Crystal, Symmetry, Theory, Result, measured
Se₂S, P1, r2SCAN+rVV10, average Bader charge of Se 0.13 e; average Bader charge of S -0.26 e, -
Na₂Y₂ZrSe₆, C2/m, r2SCAN+rVV10, calculated bandgap energy 1.65 eV, -
Fe₅Sn, Cmmm, r2SCAN, Fe 3d orbital occupancy per atom 6.8; occupied Fe 3d band center relative to the Fermi level -2.55 eV; Sn 5s orbital occupancy per atom 1.4; occupied Sn 5s band center relative to the Fermi level -8.86 eV; Sn 5p orbital occupancy per atom 3.4; occupied Sn 5p band center relative to the Fermi level -4.27 eV, -
Pd₃Ag₂, R3̄m, r2SCAN, average Bader charge of Pd -0.05 e; average Bader charge of Ag 0.07 e, -
AgPbSbS3, P21/c, r2SCAN, calculated bandgap energy 1.46 eV, band gap = 1.5 eV (freieslebenite)
K₃DyV₂O₈, P3̄m1, r2SCAN, valence-band separation Ev1 − Ev2 0.00 eV, -
Y₂Sc₂Sn₂C, I4/mmm, r2SCAN, real part of the dielectric function at 633 nm 7.6; imaginary relative permittivity (2nk) at 633 nm 20, -
C20H14N2O8, P-1, r2SCAN+rVV10 shifted to the HSE06 gap, RI at 589 nm (vibration direction 32° from a) 1.51; index of refraction at 36° to the b-axis for a wavelength of 589 nm 2.04; refractive index at 589 nm at 27° to the c axis 2.36, -
TlMoH2Cl8, P-1, r2SCAN+U+rVV10, Cl 3p orbital occupancy per atom 5.3; VBM-referenced center of mass of the occupied Cl 3p partial DOS -2.21 eV, -
Pr₂Pd₃Ge₅, Ibam, r2SCAN, average Bader charge of Pr 1.57 e; average Bader charge of Pd -0.74 e; average Bader charge of Ge -0.19 e, -
La6Sn2BiSe3, C2/m, r2SCAN+rVV10, average Bader charge of La 1.56 e; average Bader charge of Sn -1.75 e; average Bader charge of Bi -1.56 e; average Bader charge of Se -1.42 e, -
Cr2RuRh, Pmmn, r2SCAN, shear modulus G 96.8 GPa; modulus of elasticity in tension 250 GPa; Poisson's ratio 0.29; mass density 9.58 g/cm3; bulk modulus −V(∂P/∂V) 198 GPa; universal elastic anisotropy (AU) 0.35, -